Calculated properties

Task: estimate the r2SCAN meta-GGA result for BaMo(PO4)2 (C2/m).
Answer: elastic shear modulus 37 GPa and E-modulus 94 GPa

Task: estimate the r2SCAN meta-GGA result for Ti<sub>7</sub>Nb(CO<sub>3</sub>)<sub>16</sub> (P-1).
Answer: formation energy -1.95 eV atom⁻¹

Task: estimate the r2SCAN meta-GGA result for CaCu<sub>2</sub>Al<sub>5</sub> (Immm).
Answer: rms electron velocity at the Fermi level 8.29 10⁵ m/s, ħω_p,a 6.18 eV, b-axis plasma energy ħω_p 4.75 eV and ħω_p,c 4.59 eV

Q: What does r²SCAN, against HSE06's band edges give for a tin atom occupying a calcium lattice site (SnCa) in calcium metagermanate perovskite (Pnma)?
A: The min(E<sub>T</sub> − E<sub>V</sub>, E<sub>C</sub> − E<sub>T</sub>) for the deepest defect level is 1.03 eV.

Q: What does r2SCAN meta-GGA give for a (111)-oriented surface of Cr<sub>2</sub>SiO<sub>4</sub> (chromous orthosilicate) (Fddd)?
A: The ionization potential is 3.99 eV.

Task: estimate the r2SCAN meta-GGA result for Mn5Ge (P21/m).
Answer: formation energy -0.07 eV atom⁻¹

Task: estimate the r²SCAN+rVV10 result for TlLaZrO<sub>4</sub> (P4/nmm).
Answer: mean atomic volume 16.0 Å³ per atom

Q: What does r2SCAN meta-GGA give for TiMn<sub>6</sub>Ge<sub>6</sub> (P6/mmm)?
A: The max. atomic moment is 2.43 Bohr magnetons, the volume magnetization μ<sub>0M</sub> is 0.84 T, the abs((N_↑ − N_↓)/(N_↑ + N_↓)) at E<sub>F</sub> is 14 % and the FM stabilisation energy against the most favourable competing order is 5 meV per magnetic atom.

Task: estimate the r²SCAN+rVV10 result for MgZn3Se4 (I-42m).
Answer: mean atomic volume 23.3 Å³ per atom

Q: What does r2SCAN meta-GGA give for the (011) surface of ZrIrAl (Amm2) (slab: large)?
A: The E<sub>ad</sub> of H using r²SCAN is -0.935 eV.

Task: estimate the r2SCAN meta-GGA result for InSiS3 (P-31m) (temperature: 300, carriers: electrons, doping: 19).
Answer: AMSET electron mobility along the second-best axis at 300 K 158 cm²/(V s), polar optical phonon (POP) fraction of intrinsic electron scattering at 300 K 99 %, electron POP scattering rate at 300 K (undoped crystal) 46.6 per ps, AMSET carrier mobility at an n-type doping level of 10¹⁹ cm⁻³ and T = 300 K 182 cm²/(V s), electron conductivity σ<sub>n</sub> at 300 K (10¹⁹ electrons/cm³, AMSET) 291 S/cm and AMSET-calculated best-axis power factor (PF) at 300 K, maximized over electron concentration 5.4 μW/(cm K²)

Task: estimate the DFT (PBEsol) result for a (0001)-oriented surface of O3-LiMoO<sub>2</sub>.
Answer: surface formation energy 0.46 J/m^2

Q: What does r2SCAN meta-GGA give for a neutral selenium-site vacancy (VSe) in ZnAlAsSe (R3m) (Se-rich)?
A: The defect formation enthalpy ΔH<sub>f</sub> is 4.06 eV.

Task: estimate the r2SCAN meta-GGA result for a (010)-oriented surface of CrB-type LaGa (Cmcm) (remark: on (010), C next to La, O to Ga and La).
Answer: r²SCAN co-adsorption energy of adjacent CO<sub>2</sub> fragments -2.53 eV

Task: estimate the r²SCAN+U result for Bi<sub>2</sub>MgMnO<sub>6</sub> (R3).
Answer: D<sub>calc</sub> 8.24 g/cm³ and E<sub>compound</sub> − E<sub>competing</sub> phases 11 meV atom⁻¹

Task: estimate the r2SCAN meta-GGA result for a (0001)-oriented surface of D88 pentatitanium trisilicide (terminated at a different atomic plane).
Answer: surface formation energy 2.20 J/m^2

Task: estimate the r2SCAN meta-GGA result for CrAl<sub>3</sub> (I4/mmm).
Answer: K<sub>0</sub> 102 GPa

Q: What does HSE06 hybrid DFT give for tetragonal zircon BiVO4 (I41/amd)?
A: The computed direct gap E<sub>g</sub>^dir is 3.74 eV.

Q: What does PBE0 give for wolframite-type scandium orthotantalate?
A: The computed bandgap energy is 6.61 eV.

Q: What does r²SCAN+rVV10 give for a neutral sulfur-site vacancy (VS) in BaS<sub>3</sub> (barium trisulfide) (P-42<sub>1</sub>m)?
A: The total magnetic moment change ΔM upon vacancy formation is 0.00 Bohr magnetons.

Q: What does r2SCAN meta-GGA give for the (001) surface of ZrGeTe3 (Pnma)?
A: The surface formation energy is 0.04 J/m^2.

Q: What does r2SCAN meta-GGA give for YCu3AgBe (R3m)?
A: The K<sub>0</sub> is 118 GPa.

Q: What does r2SCAN meta-GGA give for Li<sub>2</sub>Ca<sub>4</sub>Si<sub>4</sub>O<sub>13</sub> (P-1)?
A: The mean atomic volume is 12.3 Å³ per atom.

Task: estimate the r2SCAN meta-GGA result for Co4Ga3Ge (R3).
Answer: elongation of the Wulff shape 1.069, flatness of the Wulff polyhedron 1, area-averaged γ of the equilibrium crystal shape (ECS) 1.62 J/m^2, E<sub>f</sub> of a 5 nm nanoparticle 0.037 eV atom⁻¹ and ECS sphericity 0.96